Calculated properties

Crystal & Symmetry & Theory & Remark & E$_{f}$ [eV atom⁻¹] \\
\hline
SrCaSnO$_{4}$ & #63 & LAK & doubtful: it includes the strain energy of another functional's geometry & -2.66 \\
Ga5Al2As4P3 & R3m & DFT-PBEsol & - & -0.38 \\
In$_{5}$BiSe$_{9}$ & #8 & DFT (LDA) & doubtful: it includes the strain energy of another functional's geometry & -0.50 \\
HfTi2N3 & C2/m & PET-OMat-S (machine-learned potential) & - & -1.79 \\
Ba3Tl2O6 & I4/mmm & AM05 & doubtful: it includes the strain energy of another functional's geometry & -1.69 \\
Cs$_{3}$K$_{2}$AuBi$_{2}$ & #166 & DFT-PBEsol & - & -0.43 \\
NbPt2Ni & I4/mmm & rev-vdW-DF2 & - & -0.60 \\
NbRh2Fe & P4/mmm & MS1 & doubtful: it includes the strain energy of another functional's geometry & -0.31 \\
SrCo$_{2}$GeP & #8 & DFT (LDA) & doubtful: it includes the strain energy of another functional's geometry & -0.74 \\
Sr$_{4}$AuCd$_{3}$ & #25 & DFT-r2SCAN & - & -0.44 \\
MnIr$_{3}$ & #63 & DFT-PBEsol & - & -0.15 \\
AgBiTe$_{2}$ & #123 & DFT-PBEsol & - & -0.03 \\
YCuSTe & P21/c & DFT-r2SCAN & - & -1.37 \\
CuC6F5 & Cmcm & PET-MAD-S 1.6+D3(BJ) (machine-learned potential) & - & -0.69 \\
Sr2AuCuP2 & P-6m2 & MS0 & - & -0.89 \\
C$_{4}$I$_{4}$S$_{3}$ & #2 & PBEsol+D3(BJ) & - & 0.04 \\
Y$_{6}$FeBi$_{2}$ & #189 & MACE-MPA-0 (machine-learned potential) & - & -0.45 \\
Nb$_{2}$HfTaC$_{2}$N$_{2}$ & #12 & DFT-r2SCAN & - & -1.09 \\
Zr$_{2}$TiMo$_{9}$ & #71 & DFT-HSE06 & - & -0.02 \\
ZrAu$_{4}$ & #87 & DFT (LDA) & doubtful: it includes the strain energy of another functional's geometry & -0.46 \\
TiTaNiAl5 & P4/mmm & DFT-HSE06 & doubtful & -0.31 \\
NaIn3As2S2 & P-4m2 & DFT-r2SCAN & - & -0.70 \\
HfZrVSe$_{6}$ & #146 & r2SCAN+D3(BJ) & - & -1.28 \\
double perovskite LiLa$_{2}$TaO$_{6}$ & - & DFT (LDA) & doubtful: it includes the strain energy of another functional's geometry & -3.47 \\